Simulation summary

formula, symmetry, case, functional, remark, isotropic component of the ⁹¹Zr hyperfine tensor [MHz]
monoclinic zirconia, -, "Ta_Zr–O_i complex, charge 0, spin 1/2, about C1 symmetry, nucleus: Zr with 7 O at 2.06 to 2.30 Å, 3.12 Å from the atom with the most spin", hybrid DFT (HSE06), this charge is never the stable one; the isotropic part is numerically unsure by about 3 MHz; the isotropic part lacks core polarization, 6.39
ordered Hf0.5Zr0.5O2, Pc, "Ta_Hf defect, polar orthorhombic phase, Hf and Zr in alternate (001) planes, charge 0, spin 1/2, about C1 symmetry, nucleus: Zr with 7 O at 2.04 to 2.26 Å, 3.46 Å from the atom with the most spin", hybrid DFT (HSE06), hardly checked against measurements for such a metal; the isotropic part is numerically unsure by about 3 MHz; the isotropic part lacks core polarization, -7.47